We ran optB88-vdW on GaInN2 (#156) and found that its average volume per atom is 14.1 Å^3/atom.
When Al3PAs2 (P3m1) is calculated with r2SCANh, the computed electronic band gap is 2.19 eV.
When AlGaO3 (#146) (under biaxial strain of +2.25% in the (0001) plane) is calculated with PBE (remark: doubtful), the hole conductivity effective mass (directional harmonic mean) is 1.558 m₀.
We ran r2SCAN+rVV10 on AlGaMg3O6 (#160) (+1% uniaxial strain parallel to [0001]) (remark: doubtful) and found that its hole conductivity effective mass (directional harmonic mean) is 2.902 m₀.
When SnCdO3 (#155) is calculated with r²SCAN, the Hill shear modulus is 53.73 GPa, the modulus of elasticity (Hill average) is 145.1 GPa, the elastic stiffness coefficient c11 is 256.2 GPa, the elastic stiffness coefficient c12 is 155.6 GPa and the elastic stiffness coefficient c13 is 106.0 GPa.
We ran r²SCAN on Ti3SrBa2O9 (#65) (at p = 20 GPa) and found that its average volume per atom is 11.4 Å^3/atom.
When Hg2AsF (R3m) (at 10 GPa) is calculated with r²SCAN, the computed electronic band gap is 0.00 eV.
We ran PBEsol on RbK5Cl6 (C2/m) (+1.5% biaxial strain in the (100) plane) and found that its electron effective mass m* is 0.44 m₀.